Simulation summary

## N on O's site in amorphous In-Ga-Zn oxide (In:Ga:Zn = 5:1:3), at an O site originally bonded to Zn at 1.91 Å, Zn at 1.99 Å, In at 2.25 Å
HSE06 results
remark: a learned potential made the glass; not checked against measurements, and a related check on crystals missed; one site in one model
trap level Et − Ev (+/-): 1.50 eV

## O_S–V_S complex with the vacancy across the layer in free-standing monolayer 2H-MoS2
HSE06 results
remark: such values missed their lab check
trap level Et − Ev (0/-): 1.77 eV
trap depth Ec − Et (0/-): 0.45 eV
defect level ε(0/-1) with respect to the vacuum level: -4.60 eV

## Si (silicon), complex formed by a substitutional Se impurity and an O interstitial, net spin moment: 0 μB for charge +2, 1 μB for charge +1
HSE06 results
trap level Et − Ev (2+/+): 0.59 eV
trap depth Ec − Et (2+/+): 0.55 eV

## MgAl2O4 spinel in Fd-3m, N on O's site
DD-RSH-CAM results
remark: a charge may not be stable; the carriers may be the host's own; the host's gap may be too wide; this method missed its lab check
trap level Et − Ev (4+/3+): 2.29 eV
trap depth Ec − Et (4+/3+): 6.94 eV
trap level Et − Ev (3+/2+): 2.33 eV
trap depth Ec − Et (3+/2+): 6.90 eV

## ceria (CeO2) in Fm-3m, Al on Ce's site
G0W0 from r²SCAN + r²SCAN relaxation energies results
remark: r2SCAN misplaces the host's 4f levels; the host's gap may be too narrow; the carriers probably lie mostly on the host's atoms; not converged with the cell's size; not checked against measurements
trap level Et − Ev (2+/+): 0.80 eV

## Si_B–V_N complex in free-standing monolayer h-BN
rev-vdW-DF2 results
remark: such values missed their lab check
trap level Et − Ev (2+/+): -1.67 eV
defect level ε(+2/+1) with respect to the vacuum level: -7.64 eV
trap level Et − Ev (+/0): 0.33 eV
defect level ε(+1/0) with respect to the vacuum level: -5.65 eV
trap level Et − Ev (0/-): 4.00 eV
defect level ε(0/-1) with respect to the vacuum level: -1.97 eV

## α-aluminium oxide in R-3c, substitutional C on the Al site
HSE06 results
remark: the host's gap may be too narrow; this method missed its lab check
trap level Et − Ev (+/0): 4.75 eV
trap depth Ec − Et (+/0): 3.36 eV
trap level Et − Ev (0/2-): 5.62 eV
trap depth Ec − Et (0/2-): 2.49 eV

## 4H-silicon carbide, substitutional Ag on the Si site, hexagonal Si site, spin moment 2 μB in charge state +1 and 3 μB in charge state 0
HSE06 results
trap level Et − Ev (+/0): 0.30 eV
trap depth Ec − Et (+/0): 2.84 eV

## monoclinic HfO2 in P21/c, Ni on Hf's site, in its lowest form at each charge
r2SCAN results
remark: the spin is unsure; not checked against measurements
trap level Et − Ev (-/2-): 1.20 eV
pressure derivative of the (-1/-2) level position above the valence-band maximum: 25 meV/GPa
∂(E_CBM − ε(-1/-2))/∂P: -19 meV/GPa

## β-silicon nitride, complex formed by substitutional C on the Si site and a H interstitial, net spin moment: 0 μB for charge +1, 1 μB for charge 0
r2SCAN results
remark: one charge is never the lowest (negative U); this method missed its lab check
trap level Et − Ev (+/0): 2.29 eV
trap depth Ec − Et (+/0): 2.70 eV

## monoclinic zirconium oxide in P21/c, complex formed by substitutional F on the O site and substitutional N on the O site, ground-state configuration in each charge state
DD-r²SCAN results
remark: not checked against measurements
trap level Et − Ev (0/-): 5.69 eV
pressure derivative of the (0/-1) level position above the valence-band maximum: 22 meV/GPa
∂(E_CBM − ε(0/-1))/∂P: -20 meV/GPa

## C on S's site in free-standing monolayer 1T-ZrS2
r²SCAN+rVV10 + SOC results
remark: the same atoms are lower as another defect; such values missed their lab check
trap level Et − Ev (2+/0): 0.51 eV
trap depth Ec − Et (2+/0): 0.99 eV
defect level ε(+2/0) with respect to the vacuum level: -6.25 eV
trap level Et − Ev (0/2-): 0.91 eV
trap depth Ec − Et (0/2-): 0.58 eV
defect level ε(0/-2) with respect to the vacuum level: -5.85 eV

## AlN (aluminum nitride), Mo interstitial
G0W0 from r²SCAN + r²SCAN relaxation energies results
remark: a lower state may be missing; less sure for a partly filled d or f shell; the host's gap may be too narrow; not converged with the cell's size; not checked against measurements
trap level Et − Ev (+/0): 3.96 eV

## Se on W's site in free-standing monolayer 2H-WSe2
dielectric-dependent range-separated hybrid r²SCAN results
remark: an unsure charge correction; such values missed their lab check
trap level Et − Ev (-/2-): 2.68 eV
trap depth Ec − Et (-/2-): -0.11 eV
defect level ε(-1/-2) with respect to the vacuum level: -3.08 eV

## B20 ruthenium monosilicide, B interstitial
HSE06 results
remark: an unsure finite-size correction; a lower state may be missing; spin-orbit coupling matters here, and is left out; a less sure level; this method missed its lab check
trap level Et − Ev (3+/2+): 0.31 eV
trap depth Ec − Et (3+/2+): 0.45 eV

## hafnon (hafnium orthosilicate), H interstitial, net spin moment: 0 μB for charge +1, 1 μB for charge 0
r2SCAN results
remark: one charge is never the lowest (negative U); this method missed its lab check
trap level Et − Ev (+/0): 5.10 eV
trap depth Ec − Et (+/0): 0.90 eV

## HfZrO4 (HZO) in Cmmm, substitutional N on the O site, Wyckoff 4g, CN = 1 (Hf) + 2 (Zr), ⟨d⟩ = 2.10 Å
HSE06 results
remark: an unsure finite-size correction; the host's gap may be too narrow; not checked against measurements
trap level Et − Ev (5+/0): 1.62 eV
trap depth Ec − Et (5+/0): 3.70 eV

## one N atom replacing one O atom in a-InGaZnO4 cooled at a rate of 270 K ps⁻¹, averaged across sites
HSE06 results
remark: a learned potential made the glass; not checked against measurements, and a related check on crystals missed
trap level Et − Ev (+/-): 1.60 eV

## an adatom of Hf on free-standing monolayer 2H-WS2
r²SCAN+rVV10 + SOC results
remark: the same atoms are lower as another defect; such values missed their lab check
trap level Et − Ev (+/0): 1.04 eV
trap depth Ec − Et (+/0): 0.67 eV
defect level ε(+1/0) with respect to the vacuum level: -4.68 eV
trap level Et − Ev (0/-): 1.92 eV
trap depth Ec − Et (0/-): -0.21 eV
defect level ε(0/-1) with respect to the vacuum level: -3.81 eV